Computed values

We ran DFT-PBEsol on Ni$_8$GeSi$_7$ (Pm) (+4.5% uniaxial strain along [100], other dimensions held) (remark: doubtful) and found that its total energy per atom referenced to zero strain is 20.59 meV atom⁻¹.